Calculated properties

At the SCAN level, monoclinic PtPdNi₂Si₄ (space group Pm) (+1% biaxial strain in the (100) plane) shows a near-Fermi-level density of states (DOS, window half-width ≈ 0.2 eV) of 0.268 states/eV per atom.